Computed values

- monoclinic ZrO2, Cl incorporated on the O sublattice paired with N incorporated on the O sublattice, charge -1, spin 1/2, on the O site with 4 Zr at a mean 2.21 Å and the O site with 3 Zr at a mean 2.09 Å, about C1 symmetry, nucleus: Zr with 7 O at 2.06 to 2.28 Å, 3.11 Å from the atom with the most spin: PBEsol on HSE06 geometries (remark: hardly checked against measurements for such a metal; much of the isotropic part may be the PAW potential's error; the isotropic part is numerically unsure by about 3 MHz; the orbital term is left out, and may be large; the isotropic part lacks core polarization) isotropic ⁹¹Zr hyperfine coupling a 20.2 MHz